{"compound": "Ca4HfN4", "space_group": "#2", "system": "-2% biaxial strain in the (100) plane", "method": "PBEsol", "remark": "doubtful", "harmonic mean of the directional hole effective masses [m_0]": 1.917}
{"compound": "Ga2AlP3", "space_group": "#186", "method": "PBEsol", "harmonic mean of the directional hole effective masses [m_0]": 0.293}
{"compound": "InAuS3", "space_group": "#15", "system": "+2.4% biaxial strain in the (100) plane", "method": "RPBE+D3", "harmonic mean of the directional hole effective masses [m_0]": 1.452}
{"compound": "PbSnO2", "space_group": "P4mm", "system": "+2% uniaxial strain along [001]", "method": "PBE+D3(BJ)", "harmonic mean of the directional hole effective masses [m_0]": 1.889, "strain-induced change in total energy [meV per atom]": 0.383, "uniaxial stress σ (positive in tension) [GPa]": 0.547}
{"compound": "InAlO3", "space_group": "#155", "system": "+1% biaxial strain in the (0001) plane, other dimensions held", "method": "revPBE+D3(BJ)", "remark": "doubtful", "harmonic mean of the directional hole effective masses [m_0]": 1.895}
{"compound": "ScPb2NbO6", "space_group": "#38", "method": "LAK", "harmonic mean of the directional hole effective masses [m_0]": 0.694}
{"compound": "Mg3Zn2CdSe6", "space_group": "P31m", "method": "PBEsol+U", "harmonic mean of the directional hole effective masses [m_0]": 0.340, "shear modulus (VRH average) [GPa]": 17.58, "Hill-averaged Young's modulus [GPa]": 47.51, "elastic modulus C11 [GPa]": 78.63, "elastic modulus C12 [GPa]": 43.60}
{"compound": "Zn2InAl3O8", "space_group": "#166", "method": "PBEsol", "harmonic mean of the directional hole effective masses [m_0]": 1.775}